Simulation summary

1. amorphous HfO₂ surface carrying 6.7 × 10¹⁴ OH/cm², band of the Hf-Cl stretch of Cl bonded to Hf (mixed with the antisymmetric Hf-O stretch of OH bonded to two Hf; 2 modes per cell) at the reacting site before the step O-HfCl3* + H2O → O-HfCl2(OH)* + HCl (earlier: HfCl4 binds at O-H and loses Cl as HCl), 1.2 nm² cell: PBEsol (remark: such values missed their lab check in r2SCAN+rVV10; one small patch, and a learned potential made the glass; less sure, as it couples to atoms that were held) harmonic band position averaged over modes with intensities as weights 369 cm⁻¹
2. α-cristobalite SiO₂(101) with a single-silanol density of 4.9 nm⁻², band of the bend of OH bonded to Si (mixed with the bend of OH bonded to Ge; the highest in wavenumber of 3 such; one mode per cell) at the reacting site before the step Ge-O-H* + Hf(NMe2)4 → Ge-O-Hf(NMe2)3* + HNMe2 (earlier: GeCl4 binds at O-H and loses Cl as HCl, then H2O replaces the grafted group's Cl with OH, releasing HCl (three times)), 1.6 nm² cell: PBEsol (remark: such values missed their lab check in r2SCAN+rVV10) vibrational frequency in the harmonic approximation 1061 cm⁻¹